| compound | case | theory | remark | result |
|---|---|---|---|---|
| T-phase (P4mm) KNbO$_3$ (001) layer between two grounded Au (001) contacts | t$_{FE}$ = 16 cation layers, NbO$_2$ bottom termination, KO top termination, fcc Au strained to the FE lattice, sharp interfaces, single domain, P↑ (spontaneously flipped from P↓) | r2SCAN+rVV10 | not checked against measurements; a band edge is near the Fermi level in r2SCAN+rVV10, so carriers may spill into the film | out-of-plane zero-field polarization of the structure in the film's middle 45.4 μC/cm² |
| shorted thin-film capacitor of wurtzite-structured GaN(0001) with V-terminated VN(111) as top and bottom electrodes | 8 cation layers thick, rock-salt VN strained to match the film, single domain | r2SCAN+rVV10 | not checked against measurements; an interface reacted; carriers spilled into the film in r2SCAN+rVV10, so barriers and fields reflect a pinned band edge, not the interface | out-of-plane zero-field polarization of the structure in the film's middle (counted from the layered hexagonal structure) 139.0 μC/cm²; electric displacement field in the film's middle 145.4 μC/cm² |
| parallel-plate capacitor of wurtzite-type Al$_{0.86}$B$_{0.14}$N(0001) with both Ta(111) plates grounded | 8 cation planes, ordered alloy with the minority cation along zigzag chains, strained bcc Ta electrodes (film lattice), single ferroelectric domain | r2SCAN+rVV10 | not checked against measurements; an electrode reconstructed; an interface reacted | out-of-plane zero-field polarization of the structure in the film's middle (counted from the layered hexagonal structure) 137.7 μC/cm²; electric displacement field in the film's middle 136.8 μC/cm²; out-of-plane strain in the film's middle (relative to the bulk at the same in-plane lattice) 0.0 % |
| short-circuited metal-ferroelectric-metal capacitor of P4mm PbTiO$_3$(001) with RuO$_2$-terminated SrRuO$_3$(001) as the metal | 17 cation monolayers, PbO terminal planes, cubic perovskite SrRuO$_3$ electrodes strained in-plane to the film, atomically sharp single-domain model, top-interface terminal cations all replaced by Ca, polarization directed away from the top interface | r2SCAN+rVV10 | not checked against measurements; a band edge is near the Fermi level in r2SCAN+rVV10, so carriers may spill into the film | out-of-plane zero-field polarization of the structure in the film's middle 62.4 μC/cm² |
| (100) slab of the tetragonal P42/nmc polymorph of ZrO$_2$ between short-circuited Ru(0001) capacitor plates | 8 cation planes thick, clamped to the polar phase's lattice, pseudocubic indices, fourfold axis in the plane along the polar phase's long axis, hcp Ru strained to fit the film, abrupt single-domain model | r2SCAN+rVV10 | not checked against measurements; the electrode is strained by up to 5.5%; the film's middle turned polar | out-of-plane zero-field polarization of the structure in the film's middle (counted from cubic fluorite) 3.6 μC/cm²; electric displacement field in the film's middle 4.3 μC/cm²; out-of-plane strain in the film's middle (relative to the bulk at the same in-plane lattice) -0.1 % |
| a shorted capacitor of polar (Pca21) Hf0.5Zr0.5O2 (001) on Ti-ended TiN(111) and under Mo(110) | 8 cation planes thick, ordered alloy, rock-salt TiN and bcc Mo strained to fit the film, abrupt single-domain model, polarization counted from cubic fluorite, polarized away from the top interface | r2SCAN+rVV10 | not checked against measurements; the film became distorted at an interface | out-of-plane zero-field polarization of the structure in the film's middle (counted from cubic fluorite) 43.9 μC/cm²; electric displacement field in the film's middle 41.0 μC/cm²; out-of-plane strain in the film's middle (relative to the bulk at the same in-plane lattice) 0.3 %; mean out-of-plane polar cation-anion offset in the bulk 0.29 Å |
| MFM capacitor at V = 0 (film: Pca21 Hf$_{0.5}$Zr$_{0.5}$O$_2$ (001), both electrodes: Mo (110)) | 8-cation-plane ordered-alloy film, bcc Mo electrodes strained to the film's in-plane lattice, abrupt monodomain model, P referenced to cubic fluorite, top electrode's interfacial plane replaced by Ru, polarization directed away from the top interface | r2SCAN+rVV10 | not checked against measurements | out-of-plane zero-field polarization of the structure in the film's middle (counted from cubic fluorite) 50.9 μC/cm²; electric displacement field in the film's middle 49.9 μC/cm²; out-of-plane strain in the film's middle (relative to the bulk at the same in-plane lattice) 0.1 %; mean out-of-plane polar cation-anion offset in the bulk 0.29 Å |
| tetragonal BaTiO$_3$ (001) (space group P4mm) grown on SrO-terminated SrRuO$_3$(001) and capped by SrO-terminated SrVO$_3$(001), in short circuit | 17 cation planes thick, ending in TiO2, cubic perovskite SrRuO3 and cubic perovskite SrVO3 strained to fit the film, abrupt single-domain model, polarized away from the top interface, reached by spontaneous reversal from the opposite polarity | r2SCAN+rVV10 | not checked against measurements; a band edge is near the Fermi level in r2SCAN+rVV10, so carriers may spill into the film | out-of-plane zero-field polarization of the structure in the film's middle 30.5 μC/cm² |